According to DFT-LDA, BaInTe2F (space group P4/mmm) has an enthalpy of formation of -1.44 eV atom⁻¹.
According to DFT (PBEsol), Ba2AgLiTe2F2 (space group P-4m2) (+4.5% shear deformation between [001] and [100]) has a photon energy at which the absorption coefficient reaches 10 μm⁻¹ of 2.808 eV, a reflectivity R(λ = 589 nm) of 24.20 %, a n(589 nm) of 2.936, an absorption index k at 589 nm of 0.043, a n(193 nm) of 1.248 and an absorption index k at 193 nm of 1.341.
At the r2SCAN meta-GGA level, CsRb2Ag3As2 (space group R-3m) (-4.5% (0001) biaxial strain) shows an average electron effective mass of 0.25 mₑ.
At the DFT-LDA level, Au2HgSiSe4 (space group I-42m) shows a V/N of 24.4 Å3/atom.
At the r2SCAN meta-GGA level, HgZnSe2 (space group Cm) (+1.5% uniaxial strain along [11-20], other dimensions held) shows a theoretical band gap of 0.17 eV.
At the WC level, Ca3PdGa3Ge2 (space group P-62m) (+3% (0001) biaxial strain) shows a density of states N(E) averaged over approximately E_F ± 0.2 eV of 0.315 states/eV per atom.
At the r2SCAN meta-GGA level, La2LuSn2 (space group Immm) shows an enthalpy of formation of -0.78 eV atom⁻¹.
According to HSE06 hybrid DFT, CuBSSe (space group Cc) has a theoretical band gap of 2.39 eV.
At the DFT-LDA level, Li5SbO5 (space group C2/m) (in the unit cell of Li5BiO5) shows an average electron effective mass of 0.53 mₑ.
At the DFT (PBEsol) level, Ba2CoNaN (space group P4/mmm) shows a V/N of 24.2 Å3/atom.
At the HSEsol+SOC level, Na3ClBr2 (space group P-3m1) shows a theoretical band gap of 5.20 eV.
At the r2SCAN meta-GGA level, RePd12 (space group Im-3) shows a V/N of 15.4 Å3/atom.
At the EV93 level, calcium ferrite-type CaAl2O4 (pressure: 12 GPa) shows a hole eff. mass (directional harmonic avg.) of 1.425 mₑ.
According to r2SCAN meta-GGA, NbMoN2 (space group Pmma) has a density of states N(E) averaged over approximately E_F ± 0.2 eV of 0.441 states/eV per atom.
According to SevenNet-0 (machine-learned potential), Cu8Pb (space group I4/mmm) has a C44 of 29.99 GPa and a Poisson's ratio (Voigt–Reuss–Hill average) of 0.418.
According to PET-OMat-S (machine-learned potential), CoPt2Cu (space group P4/mmm) has a bulk modulus of 186 GPa.